Simulation summary

With HSE06-D3(BJ)//r²SCAN+rVV10, we obtain for the reaction O-AlMeCl* + H → O-AlCl* + CH4 (ligand's removal by a hydrogen atom; following O-H* + AlMe2Cl → O-AlMeCl* + CH4; the grafted Al is bonded to one O and one OH of the surface) on (101) surface of α-cristobalite SiO2 with 4.9 Q³ silanols per nm² (1.63 nm² cell) (remark: not checked against measurements) an adsorption energy before reaction (negative if bound) of -0.03 eV, a reaction energy (from the separated reactants to the separated products) of -0.84 eV, a reaction energy (from the separated reactants to the adsorbed products, before desorption) of -1.01 eV and a desorption energy of the gaseous product of 0.17 eV. With r²SCAN+rVV10, we obtain for the etch step I2(g) → I (on its neighbour I) + I (on the site's own Ge), with the surface's Ge-I parted (the first reaction of I2 near the Ge-Ge back bond of (*Ge)GeI3; once the site has reacted with 2 HI) on Ge(111) with one H on each top Ge atom (1.25 nm² cell) (remark: not checked against measurements) an adsorption energy before reaction (negative if bound) of -0.66 eV and a reaction energy (from the separated reactants to the product) of -0.62 eV. Calculations on the reaction O-Al(OiPr)2* + H2O → O-Al(OH)(OiPr)* + iPrOH (co-reactant's ligand exchange; following O-H* + Al(OiPr)3 → O-Al(OiPr)2* + iPrOH; the grafted Al is bonded to one O and two OH of the surface) on hydroxylated α-Al2O3 substrate, (0001) face, bridging OH site density 15.3 nm⁻² (1.37 nm² cell) with r²SCAN+rVV10 (remark: not checked against measurements) yield an adsorption energy before reaction (negative if bound) of -0.75 eV, a reaction energy (from the separated reactants to the separated products) of 0.12 eV, a reaction energy (from the separated reactants to the separated products, at the best site found) of 0.04 eV, a reaction energy (from the separated reactants to the adsorbed products, before desorption) of -0.42 eV and a desorption energy of the gaseous product of 0.54 eV. With rev-vdW-DF2//r²SCAN+rVV10, we obtain for the reaction NH3(g) → NH2* + H* (dissociative adsorption) at the two atoms of the upper terrace's last dimer (bare Si and bare Si) on clean Si(001)-2×1 with rebonded SB steps (4.73 nm² cell) (remark: not checked against measurements; the steps were kept buckled, though a level form with spins is lower in some methods) an adsorption energy before reaction (negative if bound) of -1.42 eV and a reaction energy (from the separated reactants to the product) of -1.98 eV. Calculations on the reaction N-SiH(NMe2)2* + NH2 → N-SiH(NH2)(NMe2)* + NMe2 (ligand's substitution by a radical; following N-H* + SiH(NMe2)3 → N-SiH(NMe2)2* + HNMe2; the grafted Si is bonded to one NH of the surface) on NH2/NH-terminated β-Si3N4(0001) (6.0 NH2 nm⁻², 6.0 NH nm⁻²) (1.50 nm² cell) with HSE06-D3(BJ)//r²SCAN+rVV10 with a CCSD(T) cluster correction (remark: not checked against measurements; an electron probably moves on adsorption; the surface has already gained unpaired spins) yield an adsorption energy before reaction (negative if bound) of -0.24 eV.